Simulation summary

acetylacetone (enol) adsorbed on bare cubic TaN(100), distorted, coverage 0.65 per nm², intact by rev-vdW-DF2 (remark: the thin slab distorts; the surface is metastable, as it has a lower form; at best metastable, as a reacted form is lower in r2SCAN+rVV10) -> shortest bond from adsorbate O to surface Ta 2.10 Å
HCOOH on the bare tantalum (110) surface, coverage 0.81 per nm², intact by rev-vdW-DF2 -> shortest bond from adsorbate O to surface Ta 2.14 Å